DFT results

Ta₃W₃C₂N₄ (P3m1), V_N⁰ defect (site 1 of 4), calculated in a cell of 48 atoms | r2SCAN | density of states within about 0.4 eV of the Fermi energy: 0.214 states/eV per atom
Sn₄Si₃Ge₅ (Cm), Ga_Sn defect (site 2 of 4), x_Ga = 25% | LDA | density of states within about 0.4 eV of the Fermi energy: 0.186 states/eV per atom